Computed values

- S replacing Si at the (103)[010] STGB in C11b MoSi$_{2}$, 1 solute atom per 0.99 nm²: GGA-PBEsol (remark: not checked against measurements) Rice-Wang strengthening energy per solute atom (positive = strengthening, negative = embrittling), solute left at its as-cleaved site -1.61 eV
- W at the coincidence interface of Ru(0001) with TiN(001), one solute atom per 1.01 nm², matched at 16:11 surface cells, rotated by 4.3°, TiN strained by 3.1% and -0.2%: RPBE (remark: the same calculation in r2SCAN missed its lab check; an idealized interface, with no sites tried inside the TiN) change in ideal work of separation per segregant atom, Rice-Wang thermodynamic model, segregant on the Ru fracture surface (negative if embrittling) -0.06 eV
- nickel at the coincidence-lattice interface of rhodium (111) with the (0001) face of β-phase Si$_{3}$N$_{4}$, areal solute density 1/1.56 nm⁻², commensurate 25:3 surface cells, θ = 30°, ε(Si$_{3}$N$_{4}$) = 2%, 2%: r²SCAN (remark: this method missed its lab check; an idealized interface, with no sites tried inside the Si3N4; the host has moments that may be an artifact) change in ideal work of separation per segregant atom, Rice-Wang thermodynamic model, segregant on the Rh fracture surface (negative if embrittling) 0.08 eV, solute-induced change in work of separation, with the solute on the Rh side after fracture 0.01 J/m^2
- Cl at the Mo(110)/TiN(111) coincidence interface with N-terminated TiN, areal solute density 1/0.98 nm⁻², commensurate 14:13 surface cells, θ = 0.8°, ε(TiN) = 0.2%, -2.7%: GGA-PBEsol (remark: the same calculation in r2SCAN missed its lab check; an idealized interface, with no sites tried inside the TiN; the fracture surfaces are metastable) Rice-Wang change in work of separation per solute atom, solute on the TiN fracture surface (negative if embrittling) -3.12 eV